Relaxed structures from a DFT study of Ti on Si's site next to interstitial N in SiC (P63mc); 4H polytype

They can include metastable forms, forms that only their symmetry keeps from distorting, and reference structures, such as a clean host or a free molecule. Many lattices were held, and may come from another functional. Learned potentials proposed many of the starting structures, and made any amorphous part.

A supercell with the defect (48 C, 1 N, 47 Si and 1 Ti atoms, net moment 1 μB), relaxed in r2SCAN:
97
Lattice="9.2337 5.3311 0 -9.2337 5.3311 0 0 5.3311 10.0772" pbc="T T T"
Si -1.527 2.662 0.005
Si 1.534 2.664 0
Si -6.173 5.318 0.006
Si -3.06 5.318 0.007
Si -0.002 5.33 0.004
Si 3.073 5.333 0.004
Si 6.162 5.334 0.005
Si -1.533 7.996 0.001
Si 1.527 7.993 0.004
Si 4.617 7.988 0.032
Si 0.002 10.661 0.003
C -1.525 2.669 1.882
C 1.536 2.664 1.883
C -6.172 5.338 1.875
C -3.063 5.337 1.876
C -0.002 5.33 1.892
C 3.073 5.318 1.88
C 6.16 5.319 1.882
C -4.617 7.99 1.861
C -1.536 7.995 1.884
C 1.524 8 1.881
C 4.616 7.996 1.95
C 0.001 10.661 1.891
Si 0.006 1.775 2.525
Si -1.538 4.442 2.524
Si 1.533 4.434 2.522
Si 4.617 4.437 2.511
Si -4.617 4.495 2.514
Si -6.159 7.115 2.514
Si -3.074 7.115 2.514
Si -0.005 7.106 2.526
Si 3.036 7.085 2.511
Si 6.197 7.086 2.513
Si -1.532 9.766 2.522
Si 1.539 9.773 2.524
C 4.618 9.967 4.345
C -1.546 4.446 4.418
C 1.517 4.417 4.41
C 2.921 7.014 4.357
C 6.31 7.017 4.358
C -6.168 7.144 4.407
C -3.063 7.144 4.407
C -0.02 7.104 4.417
C -4.617 9.774 4.411
C -1.516 9.752 4.411
C 1.548 9.776 4.418
C 0.019 12.434 4.416
Ti 4.614 7.982 4.861
Si -0.004 5.331 5.035
Si 3.051 5.296 5.036
Si -3.08 5.375 5.03
Si -7.701 7.996 5.035
Si -4.617 8.001 5.032
Si -1.531 7.996 5.036
Si 1.516 7.993 5.033
Si 7.716 7.994 5.033
Si -3.053 10.629 5.036
Si 0.004 10.661 5.036
Si 3.081 10.706 5.029
N 4.606 7.171 6.608
C 0.006 5.33 6.926
C -3.042 5.423 6.927
C -4.617 7.991 6.929
C -1.5 7.983 6.927
C 1.566 7.998 6.927
C 4.621 8.491 6.852
C -6.219 10.533 6.936
C -3.018 10.537 6.936
C -0.007 10.661 6.926
C 3.042 10.754 6.927
C -1.566 13.329 6.927
C 1.499 13.312 6.926
Si -1.503 6.243 7.562
Si 1.549 6.207 7.563
Si -6.197 8.805 7.569
Si -3.039 8.807 7.57
Si 0.01 8.889 7.558
Si 3.006 9.025 7.576
Si 6.229 9.025 7.578
Si -4.62 11.178 7.618
Si -1.552 11.538 7.563
Si 1.501 11.573 7.562
Si 4.616 11.574 7.565
Si -0.011 14.22 7.557
C 3.064 8.894 9.45
C -4.617 11.515 9.445
C -0.002 14.219 9.449
C -1.53 6.222 9.457
C 1.539 6.22 9.451
C -6.159 8.865 9.468
C -3.076 8.865 9.468
C 0.001 8.888 9.45
C 6.171 8.895 9.453
C -1.54 11.551 9.452
C 1.529 11.552 9.457
C 4.616 11.55 9.465
Si 4.618 7.994 10.034

A supercell with the defect (48 C, 1 N, 47 Si and 1 Ti atoms, net moment 1 μB), relaxed in HSE06:
97
Lattice="9.2337 5.3311 0 -9.2337 5.3311 0 0 5.3311 10.0772" pbc="T T T"
Si -1.527 2.662 0.004
Si 1.534 2.665 0
Si -6.174 5.318 0.006
Si -3.06 5.318 0.006
Si -0.002 5.33 0.004
Si 3.073 5.334 0.003
Si 6.161 5.334 0.004
Si -1.533 7.996 0.001
Si 1.527 7.993 0.003
Si 4.617 7.988 0.031
Si 0.002 10.661 0.003
C -1.525 2.669 1.882
C 1.536 2.664 1.883
C -6.172 5.337 1.876
C -3.063 5.337 1.876
C -0.001 5.33 1.892
C 3.074 5.318 1.88
C 6.159 5.319 1.881
C -4.617 7.99 1.862
C -1.536 7.995 1.885
C 1.524 8 1.881
C 4.616 7.996 1.947
C 0.001 10.661 1.892
Si 0.005 1.775 2.524
Si -1.538 4.442 2.525
Si 1.533 4.434 2.522
Si 4.617 4.437 2.512
Si -4.617 4.494 2.511
Si -6.159 7.114 2.514
Si -3.074 7.114 2.515
Si -0.005 7.106 2.525
Si 3.037 7.085 2.51
Si 6.197 7.086 2.512
Si -1.532 9.766 2.522
Si 1.538 9.773 2.524
C 4.618 9.962 4.346
C -1.545 4.446 4.418
C 1.517 4.418 4.411
C 2.927 7.017 4.358
C 6.305 7.019 4.359
C -6.168 7.143 4.407
C -3.064 7.143 4.407
C -0.02 7.103 4.417
C -4.617 9.774 4.411
C -1.517 9.752 4.412
C 1.547 9.776 4.418
C 0.019 12.434 4.416
Ti 4.615 7.984 4.868
Si -0.003 5.331 5.034
Si 3.052 5.297 5.036
Si -3.08 5.375 5.03
Si -7.701 7.996 5.035
Si -4.617 8 5.032
Si -1.531 7.996 5.035
Si 1.516 7.992 5.032
Si 7.716 7.993 5.032
Si -3.054 10.63 5.036
Si 0.003 10.661 5.035
Si 3.081 10.706 5.029
N 4.607 7.174 6.612
C 4.621 8.49 6.847
C 0.006 5.33 6.926
C -3.042 5.423 6.928
C -4.617 7.991 6.929
C -1.499 7.983 6.926
C 1.566 7.998 6.927
C -6.218 10.534 6.936
C -3.018 10.538 6.937
C -0.008 10.661 6.926
C 3.042 10.754 6.927
C -1.565 13.329 6.927
C 1.498 13.312 6.926
Si -1.503 6.243 7.562
Si 1.549 6.206 7.563
Si -6.198 8.805 7.569
Si -3.039 8.807 7.569
Si 0.01 8.889 7.557
Si 3.004 9.025 7.578
Si 6.231 9.025 7.579
Si -4.62 11.175 7.619
Si -1.552 11.538 7.563
Si 1.5 11.573 7.562
Si 4.616 11.573 7.565
Si -0.011 14.22 7.556
C 0.001 8.889 9.45
C 3.064 8.894 9.45
C -4.617 11.515 9.447
C -0.002 14.22 9.449
C -1.531 6.222 9.457
C 1.539 6.22 9.451
C -6.159 8.865 9.467
C -3.076 8.866 9.467
C 6.17 8.895 9.453
C -1.54 11.551 9.452
C 1.529 11.552 9.456
C 4.616 11.55 9.465
Si 4.618 7.994 10.036

A supercell with the defect (48 C, 1 N, 47 Si and 1 Ti atoms, net moment 1 μB), relaxed in PBEsol:
97
Lattice="9.2337 5.3311 0 -9.2337 5.3311 0 0 5.3311 10.0772" pbc="T T T"
Si -1.527 2.663 0.004
Si 1.534 2.665 0.001
Si -6.173 5.32 0.004
Si -3.06 5.32 0.005
Si -0.002 5.33 0.005
Si 3.073 5.334 0.003
Si 6.162 5.334 0.004
Si -1.533 7.996 0.002
Si 1.527 7.994 0.003
Si 4.617 7.989 0.034
Si 0.002 10.662 0.004
C -1.525 2.671 1.882
C 1.536 2.664 1.884
C -6.172 5.338 1.875
C -3.062 5.338 1.875
C -0.001 5.331 1.894
C 3.074 5.317 1.881
C 6.159 5.319 1.882
C -4.617 7.99 1.862
C -1.536 7.996 1.886
C 1.523 8.002 1.881
C 0 10.662 1.893
C 4.616 7.997 1.951
Si 0.005 1.775 2.526
Si -1.538 4.443 2.526
Si 1.534 4.435 2.523
Si 4.617 4.436 2.513
Si -4.617 4.495 2.513
Si -6.158 7.114 2.516
Si -3.074 7.114 2.516
Si -0.004 7.107 2.527
Si 3.036 7.086 2.509
Si 6.197 7.086 2.511
Si -1.533 9.767 2.524
Si 1.539 9.774 2.525
C 4.618 9.961 4.347
C -1.545 4.447 4.419
C 1.518 4.417 4.411
C 2.92 7.014 4.356
C 6.311 7.016 4.357
C -6.167 7.142 4.408
C -3.064 7.143 4.408
C -0.019 7.104 4.418
C -4.616 9.773 4.412
C -1.517 9.752 4.413
C 1.548 9.778 4.419
C 0.018 12.435 4.417
Ti 4.614 7.976 4.845
Si -0.002 5.332 5.035
Si 3.054 5.296 5.038
Si -3.08 5.372 5.032
Si -7.7 7.995 5.037
Si -4.617 7.999 5.034
Si -1.532 7.996 5.037
Si 1.516 7.996 5.035
Si 7.716 7.997 5.034
Si -3.055 10.629 5.038
Si 0.003 10.662 5.036
Si 3.082 10.703 5.032
N 4.606 7.164 6.579
C 4.621 8.486 6.837
C 0.005 5.33 6.926
C -3.044 5.423 6.928
C -4.617 7.992 6.929
C -1.498 7.983 6.927
C 1.566 7.997 6.928
C -6.223 10.532 6.935
C -3.014 10.538 6.935
C -0.008 10.66 6.926
C 3.043 10.754 6.928
C -1.566 13.328 6.927
C 1.497 13.312 6.926
Si -1.502 6.242 7.564
Si 1.548 6.208 7.562
Si -6.197 8.802 7.571
Si -3.04 8.805 7.571
Si 0.011 8.89 7.558
Si 3.006 9.023 7.577
Si 6.23 9.022 7.579
Si -4.62 11.177 7.615
Si -1.551 11.54 7.563
Si 1.499 11.572 7.564
Si 4.616 11.573 7.566
Si -0.013 14.221 7.557
C -4.617 11.52 9.444
C -0.002 14.22 9.449
C -1.531 6.222 9.458
C 1.538 6.221 9.451
C -6.158 8.866 9.468
C -3.077 8.867 9.468
C 0.001 8.889 9.45
C 3.064 8.894 9.451
C 6.17 8.895 9.454
C -1.539 11.552 9.452
C 1.53 11.553 9.458
C 4.616 11.551 9.466
Si 4.618 7.995 10.036

A supercell with the defect (48 C, 1 N, 47 Si and 1 Ti atoms, net moment 1 μB), relaxed in RPBE:
97
Lattice="9.2337 5.3311 0 -9.2337 5.3311 0 0 5.3311 10.0772" pbc="T T T"
Si -1.527 2.663 0.003
Si 1.534 2.664 0.001
Si -6.174 5.319 0.005
Si -3.06 5.319 0.005
Si -0.002 5.33 0.005
Si 3.073 5.333 0.003
Si 6.162 5.333 0.004
Si -1.532 7.996 0.002
Si 1.527 7.994 0.002
Si 4.617 7.988 0.035
Si 0.003 10.661 0.004
C -1.524 2.671 1.881
C 1.536 2.664 1.884
C -6.173 5.338 1.875
C -3.061 5.338 1.875
C -0.001 5.33 1.893
C 3.074 5.317 1.88
C 6.159 5.318 1.881
C -4.617 7.989 1.862
C -1.536 7.995 1.886
C 1.523 8.002 1.881
C 0 10.662 1.892
C 4.616 7.997 1.951
Si 0.005 1.775 2.526
Si -1.538 4.443 2.526
Si 1.533 4.434 2.523
Si 4.617 4.436 2.513
Si -4.617 4.496 2.511
Si -6.158 7.115 2.515
Si -3.074 7.115 2.516
Si -0.005 7.106 2.527
Si 3.035 7.085 2.508
Si 6.198 7.085 2.51
Si -1.532 9.766 2.523
Si 1.539 9.774 2.525
C 4.618 9.969 4.344
C -1.546 4.447 4.419
C 1.516 4.417 4.41
C 2.917 7.012 4.354
C 6.315 7.015 4.355
C -6.168 7.144 4.407
C -3.064 7.144 4.407
C -0.02 7.104 4.418
C -4.617 9.775 4.411
C -1.516 9.752 4.412
C 1.548 9.777 4.419
C 0.019 12.434 4.417
Ti 4.614 7.98 4.847
Si -0.003 5.331 5.035
Si 3.052 5.296 5.037
Si -3.079 5.375 5.031
Si -7.701 7.996 5.036
Si -4.617 8 5.032
Si -1.532 7.996 5.037
Si 1.514 7.995 5.034
Si 7.717 7.996 5.033
Si -3.053 10.629 5.037
Si 0.003 10.662 5.035
Si 3.081 10.706 5.031
N 4.606 7.165 6.593
C 4.621 8.493 6.846
C 0.005 5.33 6.926
C -3.043 5.425 6.927
C -4.617 7.992 6.928
C -1.498 7.983 6.927
C 1.567 7.997 6.928
C -6.224 10.531 6.935
C -3.013 10.536 6.936
C -0.008 10.66 6.926
C 3.042 10.757 6.927
C -1.566 13.328 6.927
C 1.496 13.312 6.926
Si -1.501 6.242 7.564
Si 1.548 6.208 7.562
Si -6.197 8.801 7.572
Si -3.04 8.804 7.572
Si 0.011 8.89 7.558
Si 3.004 9.025 7.578
Si 6.231 9.024 7.58
Si -4.62 11.171 7.621
Si -1.55 11.539 7.563
Si 1.499 11.572 7.565
Si 4.616 11.574 7.566
Si -0.014 14.221 7.557
C 0.001 8.889 9.45
C -4.617 11.519 9.447
C -0.002 14.22 9.448
C -1.531 6.222 9.457
C 1.538 6.221 9.451
C -6.158 8.865 9.469
C -3.077 8.866 9.468
C 3.064 8.893 9.451
C 6.171 8.893 9.454
C -1.539 11.552 9.451
C 1.53 11.552 9.457
C 4.616 11.551 9.465
Si 4.618 7.994 10.035
